DFT results

Formula, Space group, System, Functional, Remark, Ionization energy [eV]
ErO(OH) (erbium oxide hydroxide), P21/m, "(100) surface, H-terminated, with 2 O beneath, from the bulk band edges", HSE06, 4f levels left out, 6.06